Computed values

| crystal | space group | system | method | remark | result |
|---|---|---|---|---|---|
| monoclinic CsK2Cr3Te6 | No. 12 | - | r²SCAN | - | volume 31 Å³ per atom |
| Y2Ir3Rh | R-3m | Ru substituting for Rh, 1 in 4 | MACE-MPA-0 (machine-learned potential) | - | substitutional energy 0.6 eV |
| rhombohedral RbRuCl6 | No. 166 | - | HSE06 | - | lattice parameter a 9.982 Å; unit-cell parameter c 8.503 Å |
| tetragonal BaAg3In4 | No. 123 | - | PET-OMAD-S (machine-learned potential) | - | modulus of rigidity (Hill average) 15.26 GPa; polycrystalline Young's modulus (Hill) 41.67 GPa; C11 75.86 GPa; C12 28.21 GPa; C13 47.07 GPa; C33 71.94 GPa |
| (101)-oriented tetragonal ZrVAg surface | No. 129 | 11.8 Å film | PBEsol | - | E_surf 1.9 J m⁻² |
| tetragonal NbPd5Ag2 | No. 139 | gold on the palladium site (next to 4 Ag, 2 Nb and 6 Pd), 1 in 20 | optB88-vdW | doubtful: it includes the strain energy of another functional's geometry | substitutional energy 0.2 eV |
| Zr2TiC2 | C2/m | (010) surface, 7.0 Å film | HSE12s | - | theoretical band gap Eg 0.0 eV |
| triclinic Hg7BiO8 | No. 1 | middle pair | optB88-vdW | doubtful: it includes the strain energy of another functional's geometry | defect pairing energy (negative when pairing is favourable) 0.466 eV |
| (100)-oriented tetragonal AgZnPO4 surface | No. 82 | 10.2 Å film | HSE06 | - | nearest-neighbor distance averaged over all atoms 1.694 Å; slab thickness d between the centres of the outermost atoms 9.750 Å; shortest nearest-neighbor distance 1.498 Å |
| TaVGe | P4/nmm | (100) surface, 8.9 Å film | r²SCAN | - | vacuum work function 4.3 eV |
| (10-10)-oriented rhombohedral CoSnF6 surface | No. 148 | 4.5 Å film | PBEsol | - | nearest-neighbor distance averaged over all atoms 1.936 Å; slab thickness d between the centres of the outermost atoms 4.902 Å; shortest nearest-neighbor distance 1.746 Å |
| Fe5GaAl4 | P4/mmm | (110) surface, 8.1 Å film | PBEsol | - | E_surf 2.1 J m⁻² |
| (001)-oriented monoclinic CaScCuSe3 surface | No. 11 | 16.9 Å film | PBEsol | - | CBM depth below vacuum 4.5 eV |
| HfZr3Se8 | R-3m | neutral Hf-on-Zr antisite, 24-atom cell | HSE06+D3(BJ) | - | theoretical max. energy gap near EF 0.917 eV; theoretical energy of the lowest unoccupied state relative to the highest occupied state 0.917 eV |
| pilsenite (Bi4Te3) | - | platinum on the bismuth site (6-fold site), 1 in 16 | MACE-MPA-0 (machine-learned potential) | - | substitutional energy 0.4 eV |
| rhombohedral InGaZnO4 | No. 160 | rhenium on the zinc site, 1 in 4 | HSE06 | doubtful | total magnetic moment per cell 0.250 Bohr magnetons; largest on-site spin moment 0.019 Bohr magnetons |
| NpOS | P4/nmm | - | HSE12 | - | largest on-site spin moment 2.717 Bohr magnetons |
| tetragonal Ca3PBr2Cl | No. 123 | - | vdW-DF2 | - | polycrystalline shear wave velocity 2.991 km/s; Debye temperature ΘD from the average sound velocity 319.1 K |
| Sr2TaO4 | I4/mmm | - | r²SCAN | - | average DOS within approximately ±0.2 eV of the Fermi level 0.361 states/eV per atom |
| tetragonal TaV2Ga | No. 123 | silicon on the gallium site, 1 in 8 | r²SCAN | - | average DOS within approximately ±0.4 eV of the Fermi level 0.795 states/eV per atom |
| (10-10)-oriented hexagonal Mg2RhSi surface | No. 194 | 10.8 Å film | r²SCAN | - | vacuum work function 3.7 eV |
| monoclinic SrIn2I4 | No. 12 | - | r2SCAN+D4 | - | volume 43 Å³ per atom |
| (100)-oriented monoclinic BaPt2GeBi surface | No. 11 | 9.5 Å film | r²SCAN | - | E_surf 0.6 J m⁻² |
| orthorhombic HgZn4S3Se2 | No. 44 | - | PET-MAD-S 1.6+D3(BJ) (machine-learned potential) | - | lowest optical-branch frequency at the BZ center (negative for an imaginary mode) 23.04 cm^-1 |
| (110)-oriented monoclinic Ag4Al3 surface | No. 12 | 8.3 Å film | r²SCAN | - | theoretical band gap Eg 0.0 eV |
| hexagonal TaSe2 | No. 187 | chlorine on the selenium site (site 1 of 4), 1 in 24 | PET-OMAD-S (machine-learned potential) | doubtful: it includes the strain energy of another functional's geometry | substitutional energy -0.7 eV |
| rhombohedral MgCrF6 | No. 148 | indium on the chromium site, 1 in 4 | PBEsol | - | average DOS within approximately ±0.4 eV of the Fermi level 0.378 states/eV per atom; spin polarisation in the vicinity of the Fermi level 100 %; total magnetic moment per cell 5 Bohr magnetons; largest on-site spin moment 1.428 Bohr magnetons |
| tetragonal MgNb2Ir3 | No. 123 | - | PBEsol | without LO-TO splitting | top zone-centre optical mode 314 cm^-1 |
| orthorhombic Hf5Ti5Ge6 | No. 38 | neutral oxygen interstitial defect, 32-atom cell, from the pure elements | SevenNet-l3i5 (machine-learned potential) | - | defect formation energy -5.3 eV |
| orthorhombic Al3BP3As | No. 25 | antimony on the arsenic site, 1 in 4 | r2SCAN+D3(BJ) | - | substitutional energy 1.5 eV |
| tetragonal Sc2TaNbPd12 | No. 139 | - | SevenNet-0 (machine-learned potential) | - | polycrystalline shear wave velocity 2.001 km/s; Debye temperature ΘD from the average sound velocity 267.6 K |
| monoclinic Hf5Ta2C7 | No. 12 | neutral vacant carbon site (site 1 of 4), 42-atom cell, from the pure elements | PBEsol | - | defect formation energy 1.1 eV |